Simulation summary

| crystal | space group | case | method | remark | result |
|---|---|---|---|---|---|
| C9H11ClN2O | P-1 | at 2 GPa | SCAN+rVV10 | doubtful | electron effective mass m* 4.87 m₀ |
| Sr2CrTaO6 | P4/mbm | spins alternating (100) planes | B1WC | - | computed direct gap Eg,dir 2.317 eV; highest spin moment of any atom 2.725 Bohr magnetons |
| Cr4SiN3 | P63/mmc | - | DFT-HSE06 | not the ground state | highest spin moment of any atom 2.875 Bohr magnetons |
| KCO2H | Cmcm | ε_biax = -1% in the (100) plane | DFT-r2SCAN | - | electron effective mass m* 2.16 m₀ |
| Cu4CdHgSn2Te8 | Amm2 | at 4 GPa | DFT-PBEsol | - | V/N 27.6 A^3/atom |
| Nb3BC3 | Imm2 | - | PET-OMat-S (machine-learned potential) | - | V/N 10.8 A^3/atom |
| LaFeCuAl5 | Imm2 | - | MACE-MPA-0 (machine-learned potential) | - | polycrystalline shear modulus in the Voigt-Reuss-Hill approximation 53.00 GPa; Hill-averaged Young's modulus 133.7 GPa; Poisson's ratio (Hill) 0.262; longitudinal wave velocity of the polycrystalline aggregate 5.927 km s⁻¹; transverse sound velocity vt of the polycrystalline aggregate 3.367 km s⁻¹; elastic Debye temperature θD 429.6 K |
| PdGeSi | P4/nmm | - | MACE-MPA-0 (machine-learned potential) | - | frequency of the lowest Γ-point optical mode (negative values denote imaginary frequencies) 62.48 cm-1 |